Computed values

| compound | space group | system | method | remark | surface energy [J/m2] |
|---|---|---|---|---|---|
| MgCdSSe | Pmc21 | (010) surface, 14.4 Å film | PBEsol+D3 | doubtful: it includes the strain energy of another functional's geometry | 0.6 |
| MoIr | P4/mmm | (1 1 0) surface, 7.7 Å thick | HSE06 | doubtful: it includes the strain energy of another functional's geometry | 3.5 |
| BaZn$_{2}$AlSn | I4mm | (1 0 0) surface, 11.5 Å thick | PBEsol | - | 0.8 |
| Ca$_{2}$ZrSnS$_{6}$ | P2$_{1}$/c | (0 1 0) surface, 3.5 Å thick | r²SCAN | doubtful: it includes the strain energy of another functional's geometry | 0.8 |
| RhCu$_{8}$ | I4/mmm | (1 1 0) surface, 5.4 Å thick | PET-MAD-S 1.6 (machine-learned potential) | - | 1.8 |
| Nb2TiC3 | C2/m | (010) surface, 4.7 Å film | r2SCAN+D3(BJ) | - | 4.0 |
| RhPt$_{2}$Al$_{3}$ | P4/mmm | (1 1 0) surface, 8.2 Å thick | optB86b-vdW | doubtful: it includes the strain energy of another functional's geometry | 1.6 |
| ordered TaW$_{4.5}$Mo$_{0.5}$ | P-3m1 | (10-10) surface, 11.6 Å thick | EAM (force field) | - | 2.9 |